Calculated properties

* Ag3CuSe2 in I4132: r2SCAN meta-GGA electron band mass 0.12 m_e
* monoclinic C7H4F2O2 in P21/c: r2SCAN+rVV10 mean C Bader volume 8.9 Å³, mean H Bader volume 4.7 Å³, mean O Bader volume 16.4 Å³, mean F Bader volume 15.8 Å³
* WPt2Zn in P4/mmm: r2SCAN meta-GGA unscreened intraband plasma energy 5.96 eV, minimum Drude plasma frequency over polarization directions 5.22 eV, localised surface plasmon Q factor (−ε_1/ε_2) for 633 nm light 0.26, total solar absorptance of an opaque surface 37 %, T_vis of a 10 nm film 23 %, width of the hyperbolic region 0.00 eV
* tetragonal Nb6NiRu in I4/mmm: r2SCAN meta-GGA orbital-resolved DOS at E_F for Nb 4d (eV⁻¹ per Nb atom) 1.02, orbital-resolved DOS at E_F for Ni 3d (eV⁻¹ per Ni atom) 1.17, orbital-resolved DOS at E_F for Ru 4d (eV⁻¹ per Ru atom) 0.74
* monoclinic LaThN2I in P21/m: HSE06 hybrid DFT calculated energy band gap 2.89 eV
* trigonal La6MgGe2Se14 in P3: r2SCAN + SOC energy separation between the VBM and the split-off band 0.43 eV, spin-orbit-induced spin splitting in the valence band 0.00 meV, k-linear spin-splitting coefficient of the valence band 0.07 eV Å, conduction-band spin splitting 5 meV
* monoclinic Y8IrCu2 in C2/m: r2SCAN meta-GGA ρλ along the worst axis 38.8 ×10⁻¹⁶ Ω m², current spin polarisation P 13 %
* rhombohedral BaSnF6 in R-3: r2SCAN meta-GGA electric field gradient V_zz at Ba 6.42 ×10²¹ V/m², EFG asymmetry parameter η at the Ba site 0.00, unsigned quadrupole coupling constant (QCC) of Ba 36.6 MHz, highest pure quadrupole resonance frequency of barium 18.3 MHz, electric field gradient V_zz at Sn -4.90 ×10²¹ V/m², EFG asymmetry parameter η at the Sn site 0.00